Calculated properties

formula, symmetry, case, method, remark, E_form [eV]
Au14CuGe, "Amm2, No. 38", "V_Au^0 (site 1 of 7), 32-atom supercell, elemental reference states", OFR2, doubtful: it includes the strain energy of another functional's geometry, 0.63
La2Rh3Au, "R-3m, No. 166", "V_Rh^0, 24-atom supercell, elemental reference states", r2SCAN, -, 1.85
TaNb7, I4/mmm, "neutral Ta-on-Nb antisite (site 1 of 3), 32-atom cell, Ta-rich", HSE06, doubtful: it includes the strain energy of another functional's geometry, -0.02
Nb3SiN, "Cmcm, No. 63", "V_N^0, 30-atom supercell, elemental reference states", HSE06, doubtful: it includes the strain energy of another functional's geometry, 2.32
TaNi6Zn, "P-6m2, No. 187", "Zn_Ni^0 (site 1 of 2), 24-atom supercell, elemental reference states", PET-OMat-S (machine-learned potential), -, 0.20
Nb2WReSe8, "Pmm2, No. 25", "V_Se^0 (site 3 of 4), 24-atom supercell, elemental reference states", r2SCAN+rVV10, -, 3.17
Sn3Si5C3Ge5, Pm, "neutral Si vacancy (site 2 of 5), 32-atom cell, from the pure elements", rev-vdW-DF2, doubtful: it includes the strain energy of another functional's geometry, 2.09
MgIn2SnO6, "R3, No. 146", "Xe_i^0, 40-atom supercell, elemental reference states", PBEsol, -, 9.13
Cd4SSe3, "Amm2, No. 38", "S_Se^0 (site 1 of 2), 32-atom supercell, elemental reference states", HSE06, doubtful: it includes the strain energy of another functional's geometry, -0.02
Ag2GaSnSe4, I-4, "neutral Ga-on-Sn antisite, 40-atom cell, from the pure elements", HSE06, doubtful: it includes the strain energy of another functional's geometry, -1.45
InGa3As4, P3m1, "neutral In-on-As antisite (site 2 of 4), 32-atom cell, from the pure elements", PBEsol+D3, doubtful: it includes the strain energy of another functional's geometry, 1.58
TiTaNi2Si2, "Amm2, No. 38", "V_Ti^0, 24-atom supercell, elemental reference states", PBEsol, -, 2.93